Simulation summary

r²SCAN ΔSCF on r²SCAN+rVV10 geometries run on bare (101) surface of anatase TiO₂, surface O atom (bonded to 3 Ti, and to Ti of the adsorbate; 0.5 Å below the adsorbate-free surface's top heavy atom) beside the adsorbed product of the step Ti(OiPr)4 → Ti(OiPr)3* + OiPr*, θ = 0.86 nm⁻² (remark: its lab check passed, but had no case like this; the product may have lower forms) finished: EB(O 1s) (adsorbate-free surface E_vac = 0, calibrated to one experimental line) = 536.00 eV, XPS chemical shift of O 1s from the substrate component = 0.42 eV, initial-state term of ΔEB(O 1s) relative to the substrate line = 0.22 eV, O 1s final-state shift vs. the substrate line = 0.20 eV
DD-r²SCAN run on HfZrO₄ (hafnium zirconium oxide) (Pc, monoclinic), Si-for-Hf substitution adjacent to an O monovacancy, on the O sublattice with 2 Hf and 2 Zr neighbours, average bond length 2.19 Å, total magnetization 1 μB for q = +1 and 0 μB for q = 0, in a metastable structure at q = 0 (remark: one charge is never the lowest (negative U); the host also self-traps holes; such values missed their lab check) finished: vertical emission energy for recombination of a valence band hole with the defect in charge state 0 = 3.70 eV, vertical excitation energy from the VBM to the defect level, initial charge state +1 = 5.49 eV
r²SCAN run on InAs (indium arsenide), Co-for-In substitution, charge state -1, 3 unpaired electrons (remark: the host's gap nearly or wholly closes in this functional) finished: diagonal element of the isotropic on-site force-constant matrix of Co = 7.8 eV/Å²
r²SCAN run on a-GaZnO (Ga:Zn = 1:2), Zn atom (with a share of the trapped electrons; neighbours O at 2.02, 2.03 and 2.16 Å; nearest metal Zn at 2.34 Å; 2.7 Å from the defect) at interstitial H (charge -1; as a hydroxyl; nearest metals Zn at 2.4 Å, Zn at 2.4 Å, Zn at 2.4 Å, Zn at 2.7 Å and Ga at 2.9 Å) (remark: a learned potential made the glass; it may ionize in a larger cell; metals trap two of the electrons, and in HSE06 such forms are almost never as stable as charge +1; includes a lasting rearrangement of the glass) finished: Δns in the atomic sphere relative to the same atom without the defect = 0.10
r²SCAN + T-matrix run on α-Al2O3 (R-3c), S on O's site, charge +4, S relaxed off the site, like an interstitial beside a vacancy (remark: not checked against measurements; the defect's scattering is probably a little low; a charged defect's resonance can depend on the cell's size) finished: lowest resonance frequency in phonon scattering from the phase shifts, including broad resonances = 3.8 THz
HSE06-D3(BJ)//r²SCAN+rVV10 run on hydroxylated rutile SnO₂(110) with 4.7 terminal OH and 4.7 μ-OH per nm², reaction O-In(acac)2* + H2O → O-In(OH)(acac)* + Hacac (co-reactant's ligand exchange; following O-H* + In(acac)3 → O-In(acac)2* + Hacac; the grafted In is bonded to one O and one OH of the surface), periodic surface cell, 1.29 nm² (remark: r2SCAN+rVV10 missed its lab check on barriers; a higher saddle may lie on the way; other bonds change too; sensitive to the slab's thickness) finished: energy barrier of the reverse surface reaction, from adsorbed products = 0.54 eV, overall reaction barrier, maximum energy rise from any state to a subsequent state, including product desorption = 1.29 eV
optB88-vdW//rev-vdW-DF2 run on reaction Ni(EtCp)2* → Ni(EtCp)* + (EtCp)* on Ni/Si-terminated NiSi(111) precovered with 1.3 (EtCp) per nm², cell cross-section 1.54 nm^2 (remark: the same calculation in rev-vdW-DF2 missed its lab check on clean surfaces' barriers; any barrier to entering the layer is left out; DFT didn't follow the whole path) finished: saddle-point energy with respect to the gaseous reactant = -0.93 eV
rev-vdW-DF2 run on CH3CHCH2 adsorbed on Sc/Si-terminated ScSi(010) (axes c < a < b) finished: ΔZPE of adsorption = -0.05 eV, adsorbate net charge from Bader charge analysis = -0.97 e, ΔΦ_ads at an area of 1.16 nm² per adsorbate = 0.34 eV, ω_max of the adsorbate (harmonic) = 3031 cm-1
rev-vdW-DF2 on r²SCAN+rVV10 geometries run on glassy GeSe₂, one CO2 molecule (remark: not checked against measurements; a learned potential made the glass; in some cells counted from a lower form of the glass) finished: ΔE_sol (free gas → lowest-energy site, negative if exothermic, median over 5 cells) = -0.38 eV
DD-r²SCAN run on C (Fd-3m, cubic), interstitial B, total magnetic moment 0 μB for q = -1 and 1 μB for q = -2, metastable configuration at q = -1 (remark: the same atoms are lower as another defect; such barriers missed their lab check, and real ones can be far lower) finished: classical e⁻ capture barrier (CCD curve crossing, q_initial = -1) = 0.06 eV, Marcus barrier for conduction-band electron capture by the -1 charge state = 0.08 eV
r²SCAN run on amorphous In-Ga-Zn-O (In:Ga:Zn = 3:1:1), O atom (bonded to 2 In and 1 Ga; 2.59 Å from the defect) at interstitial H (charge -1; as H on metal; nearest metals In at 1.8 Å, In at 2.3 Å, In at 2.7 Å, In at 3.0 Å and Ga at 3.2 Å) (remark: not checked against measurements; a learned potential made the glass; usually not the lowest form at this charge; without the cell's charged background, about 0.2 eV higher per unit of positive charge; with the core hole its sign may differ) finished: initial-state O 1s core-level binding energy shift relative to the O average in the defect-free film = -0.14 eV, O 1s binding energy shift without final-state effects, relative to the same atom in the absence of the defect = -0.06 eV
binary-encounter-Bethe (BEB) theory on G0W0 levels//ωB97X-D3(BJ) run on gaseous InHFCl, name: chlorofluorohydridoindium (remark: this method missed its lab check) finished: maximum of the total ionization cross section σ_ion(E) for electron collisions = 8.78 Å²